Calculated properties

[SevenNet-l3i5 (machine-learned potential)] monoclinic GaAl3HgSb4Te (space group Pm): energy of mixing from HgGa4Sb4Te and HgAl4Sb4Te in the R3m structure = -0.460 meV/atom
[DFT-PBEsol] monoclinic Ga3AlHgSb4Te (space group Pm): energy of mixing from HgGa4Sb4Te and HgAl4Sb4Te in the R3m structure = 0.664 meV/atom